Calculated properties

We ran PBEsol on r²SCAN+rVV10 geometries on an isolated slab of 6 cation layers cleaved from bulk rutile TiO₂ (P42/mnm) along the (110) plane (2×1 cell, bare, doped with 2 Dy for Ti and 1 O vacancy per 38 Å² cell, dopants in the outermost cation layer) (remark: the same calculation in r2SCAN+rVV10 missed its lab check; includes a lasting rearrangement of the host) and found that its segregation energy from the film's middle (negative if favorable) is -0.313 eV per Dy.
When a free-standing (100) film of 6 cation layers cut from polar orthorhombic (Pca21) ZrO2 (polar axis c, 1×2 cell, bare, doped with 2 Dy for Zr and 1 O vacancy per 51 Å² cell, dopants in the second cation layer) is calculated with PBEsol on r²SCAN+rVV10 geometries (remark: the same calculation in r2SCAN+rVV10 missed its lab check; the doped film is only metastable; the doped film is only metastable with the dopants in the middle; includes a rearrangement of a face with the dopants in the middle), the segregation energy from the film's middle (negative if favorable) is -0.124 eV per Dy.